First-principles data

According to rev-vdW-DF2, the band of the Ge-H stretch of GeH bonded to Ge and two Si (one mode per cell) at the reacting site after the step NH3(g) → NH2* + H* (at the two atoms of one dimer (bare Ge and bare Ge)) on Si(001)-2×1 with adsorbed H on all spectator sites (slab model with a cell area of 2.4 nm²) (remark: the product may have lower forms) has a mean length of the bonds involved in the stretch of 1.552 Å. According to DFT-PBEsol, the band of the Si-O stretch of OH bonded to Si (mixed with the bend of OH bonded to Si; motion of the slab's own bonds; 3 modes per cell) at the reacting site before the step O-H* + MoOCl4 → O-MoOCl3* + HCl on α-cristobalite SiO2(101) with 4.9 single silanols per nm² (1.6 nm² cell) has a mean length of the bonds involved in the stretch of 1.642 Å.